1. N2H4(a) → NH2NH(a) + H(a) on the Mo(321) surface with a preadsorbed fluorine density of 10.8 atoms/nm², cell cross-section 1.11 nm^2: RPBE//rev-vdW-DF2 activation energy of the reverse reaction from the separately adsorbed products 1.08 eV, ΔΔE_TS (covered − clean, each vs. gas phase) 0.93 eV